Computed values

[r2SCAN on r2SCAN+rVV10 geometries] am-Al2O3 with a surface OH concentration of 7.2 per nm², N atom (bonded to 2 C and Hf; accepting an H bond from O; one of 4 alike) of intact adsorbed Hf(NEt2)4, surface coverage 0.45 nm⁻² (remark: one small patch, and a learned potential made the glass; the surface is metastable, as it has a lower form; at best metastable, as a reacted form is lower): initial-state Bader charge of N (no core hole) = -1.29 e, Q_Bader of N (final state, incl. core-hole charge) = -1.21 e, Bader electrons gained by the adsorbate upon core-hole creation (overestimates the charge transfer) = 0.11, spread of the N 1s initial-state shifts across like atoms (highest minus lowest) = 0.45 eV